Computed values

1. SnCuBa in P4/nmm: PBEsol product of resistivity and electron mean free path in the ab plane 13.76 10⁻¹⁶ Ω m², out-of-plane (c-axis) ρλ product 156.2 10⁻¹⁶ Ω m², Poisson's ratio (Voigt–Reuss–Hill average) 0.310, vL (polycrystal) 2.932 km/s, vt (polycrystal) 1.538 km/s, elastic-constant Debye temperature TD 169.5 K
2. CuLa2Sr in P4mm: r2SCAN product of resistivity and electron mean free path in the ab plane 17.74 10⁻¹⁶ Ω m², out-of-plane (c-axis) ρλ product 26.56 10⁻¹⁶ Ω m²
3. Au2ZnCaBa in I-4m2: PBEsol product of resistivity and electron mean free path in the ab plane 18.47 10⁻¹⁶ Ω m², out-of-plane (c-axis) ρλ product 14.09 10⁻¹⁶ Ω m², Poisson's ratio (Voigt–Reuss–Hill average) 0.386, vL (polycrystal) 2.810 km/s, vt (polycrystal) 1.211 km/s, elastic-constant Debye temperature TD 138.6 K
4. Sc2TeSe in P-6m2: r2SCAN product of resistivity and electron mean free path in the ab plane 26.74 10⁻¹⁶ Ω m², out-of-plane (c-axis) ρλ product 18.64 10⁻¹⁶ Ω m², structural energy difference relative to the P63/mmc form 65.86 meV per atom
5. Al2MgHf in P4/mmm: r2SCAN product of resistivity and electron mean free path in the ab plane 16.23 10⁻¹⁶ Ω m², out-of-plane (c-axis) ρλ product 14.97 10⁻¹⁶ Ω m²
6. Zn2AgAu2Ba in P-3m1: PBEsol product of resistivity and electron mean free path in the ab plane 14.22 10⁻¹⁶ Ω m², out-of-plane (c-axis) ρλ product 40.36 10⁻¹⁶ Ω m², Poisson's ratio (Voigt–Reuss–Hill average) 0.328, vL (polycrystal) 3.255 km/s, vt (polycrystal) 1.646 km/s, elastic-constant Debye temperature TD 198.1 K
7. NbAs in R3m, fixed ZrAs cell: PBEsol product of resistivity and electron mean free path in the ab plane 11.68 10⁻¹⁶ Ω m², out-of-plane (c-axis) ρλ product 9.429 10⁻¹⁶ Ω m²
8. InTa3 in P4/mmm: r2SCAN product of resistivity and electron mean free path in the ab plane 14.56 10⁻¹⁶ Ω m², out-of-plane (c-axis) ρλ product 25.37 10⁻¹⁶ Ω m²
9. Zr2GeC in R-3m: r2SCAN product of resistivity and electron mean free path in the ab plane 12.68 10⁻¹⁶ Ω m², out-of-plane (c-axis) ρλ product 18.90 10⁻¹⁶ Ω m²
10. InAgAu2 in I-4m2: r2SCAN product of resistivity and electron mean free path in the ab plane 10.13 10⁻¹⁶ Ω m², out-of-plane (c-axis) ρλ product 12.61 10⁻¹⁶ Ω m²
11. In2LiPtTi2 in P-6m2: PBEsol product of resistivity and electron mean free path in the ab plane 33.49 10⁻¹⁶ Ω m², out-of-plane (c-axis) ρλ product 5.628 10⁻¹⁶ Ω m², Poisson's ratio (Voigt–Reuss–Hill average) 0.333, vL (polycrystal) 4.488 km/s, vt (polycrystal) 2.248 km/s, elastic-constant Debye temperature TD 291.9 K
12. MoYB4 in P6/mmm: PBEsol product of resistivity and electron mean free path in the ab plane 8.996 10⁻¹⁶ Ω m², out-of-plane (c-axis) ρλ product 14.90 10⁻¹⁶ Ω m², Poisson's ratio (Voigt–Reuss–Hill average) 0.165, vL (polycrystal) 8.952 km/s, vt (polycrystal) 5.671 km/s, elastic-constant Debye temperature TD 865.4 K